First-principles data

At the LDA on r2SCAN+rVV10 geometries level, a freestanding Hf0.5Zr0.5O2 membrane with (010) faces and 6 cation layers, derived from the polar oIII polymorph (Pca2_1) (polar axis c, Hf and Zr in alternate planes, 2×1 cell, bare, doped with 2 N for O and 1 O vacancy per 53 Å² cell, dopants in the middle layers) (remark: not checked against measurements; the doped film is only metastable; includes a rearrangement of a face) shows an energy of solution of nitrogen from NH3, releasing H2O of 2.742 eV per N and a magnitude of the doping-induced change in the vacuum-level step of 0.00 eV.
According to PBEsol on r2SCAN+rVV10 geometries, an unsupported 6-cation-layer HfO2 (001) slab cleaved from the monoclinic P21/c phase (2×1 cell, bare, doped with 1 N for O and 1 F for O per 53 Å² cell, dopants in the middle layers) (remark: not checked against measurements) has a N dopant solution energy vs. HF and NH3 taken in and H2O expelled of 1.829 eV per N and a magnitude of the doping-induced change in the vacuum-level step of 0.42 eV.